Calculated properties

r2SCAN+rVV10 predicts that rhombohedral KInAl2Cl8 in R-3 has an energy separation ΔE to the next valence band of 0.77 eV.